[r²SCAN] Ba₂Rh₂Ga₃ in P2₁/c, monoclinic: ħω_p = 2.21 eV, root-mean-square Fermi velocity = 2.78 ×10⁵ m/s, product of resistivity and mean free path = 30.1 ×10⁻¹⁶ Ω m², ħω_p,min = 2.09 eV, largest principal value of ωp = 2.36 eV, best-axis ρλ = 24.3 ×10⁻¹⁶ Ω m²
[r²SCAN] LaMn₂C₂ in I4/mmm, tetragonal: reflectance (λ = 450 nm) = 36 %, reflectance (λ = 550 nm) = 46 %, reflectance (λ = 633 nm) = 54 %, reflectance (λ = 650 nm) = 54 %
[r²SCAN] SrPt in Cmcm, orthorhombic: Re(ε) at 633 nm = 5.1, imaginary part of the dielectric function at 633 nm = 12
[HSE] C14H18Cl3NO2S in P21: calculated electronic band gap = 4.8 eV